Computed values

| Compound | Space group | System | Theory | Result |
|---|---|---|---|---|
| ZrSnTe4 | - | sheet, +0.8% biaxial strain in its plane | DFT-PBEsol | mean distance to the nearest neighbour 2.898 Å; height between the outermost atoms 3.545 Å; shortest distance from Te to its first shell of neighbours 2.888 Å; longest distance from Te to its first shell of neighbours 3.025 Å |
| PtSb2 | Pa-3, No. 205 | lattice fixed to that of PtBi2 | DFT-PBEsol | mean distance to the nearest neighbour 2.787 Å; mean distance from the Sb site to its 4 nearest neighbours 2.818 Å |
| In3AlPSb3 | Pmm2, No. 25 | lattice fixed to that of In3AlAsSb3 | DFT-PBE | mean distance to the nearest neighbour 2.743 Å; mean distance from the P site to its 4 nearest neighbours 2.677 Å |
| Nb3WNi4Si4 | Pm, No. 6 | lattice fixed to that of Nb3WPd4Si4 | DFT-PBEsol | mean distance to the nearest neighbour 2.478 Å; mean distance from the Ni site to its 4 nearest neighbours 2.392 Å |
| MnAl2O4 | Fd-3m | on the lattice of MnV2O4 | DFT-r2SCAN | mean distance to the nearest neighbour 1.997 Å; mean distance from the Al site to its 6 nearest neighbours 1.982 Å |
| orthorhombic Bi2SiO5 | Cmc21, No. 36 | +3.6% shear, axes [001] and [100] | DFT-PBE | mean distance to the nearest neighbour 1.917 Å; shortest distance from O to its first shell of neighbours 1.621 Å; longest distance from O to its first shell of neighbours 2.326 Å |
| Ta7Co6 | R-3m | +1.5% shear strain between [0001] and [11-20] | DFT-PBEsol | mean distance to the nearest neighbour 2.522 Å; shortest distance from Ta to its first shell of neighbours 2.482 Å; longest distance from Ta to its first shell of neighbours 3.133 Å |
| WMoS4 | Pmma, No. 51 | lattice fixed to that of WMoSe4 | rev-vdW-DF2 | mean distance to the nearest neighbour 2.443 Å; mean distance from the S site to its 3 nearest neighbours 2.447 Å |
| InGaAl8As10 | Cm, No. 8 | (100) in-plane biaxial strain of +2%, no out-of-plane cell relaxation | DFT-PBE | mean distance to the nearest neighbour 2.511 Å; shortest distance from As to its first shell of neighbours 2.480 Å; longest distance from As to its first shell of neighbours 2.674 Å |
| PdNi3 | Cmmm | -3.6% biaxial strain in the (100) plane, other dimensions held | DFT-PBEsol | mean distance to the nearest neighbour 2.464 Å; shortest distance from Pd to its first shell of neighbours 2.464 Å; longest distance from Pd to its first shell of neighbours 2.535 Å |
| GeBi2S4 | - | sheet | DFT-r2SCAN | mean distance to the nearest neighbour 2.698 Å; height between the outermost atoms 10.30 Å; lattice constant a 3.936 Å; mean distance from the S site to its first shell of neighbours 2.866 Å |
| Cd6ZnS7 | Cm | +2.25% shear strain between [100] and [010] | DFT-PBEsol | mean distance to the nearest neighbour 2.466 Å; shortest distance from Cd to its first shell of neighbours 2.512 Å; longest distance from Cd to its first shell of neighbours 2.533 Å |